Crystal	Space group	System	Functional	Remark	M_tot per cell [μB]	Maximum atom-resolved spin moment [μB]
tetragonal zirconium titanate	I-4m2	In_Ti, site fraction 1/5	DFT (PBEsol)	doubtful	0.000	0.000